Computed values

crystal	symmetry	case	theory	remark	result
4H-SiC	-	Ge_Si-B_Si pair, 4H polytype, charge 0, spin 1/2, on the hexagonal site of Si and the hexagonal site of Si, about C1 symmetry, nucleus: C with 4 Si at 1.89 to 1.90 Å, 2.96 Å from the atom with the most spin	r2SCAN on HSE06 geometries	in a test radical the isotropic part was over 25% off the all-electron value	carbon-13 contact hyperfine coupling 16.7 MHz; b(¹³C) (where A∥ = a + 2b) 6.59 MHz
C	Fd-3m, No. 227	S_C-Mg_C pair, charge -1, spin 1/2, about Cs symmetry, nucleus: C with 4 C at 1.53 to 1.55 Å, 2.52 Å from the atom with the most spin, mean of 2 alike	PBEsol on HSE06 geometries	this charge is never the stable one; probably depends on the cell's size	carbon-13 contact hyperfine coupling 24.7 MHz; b(¹³C) (where A∥ = a + 2b) 0.45 MHz; spin-up minus spin-down electron count in the atom's Voronoi cell 0.016 electrons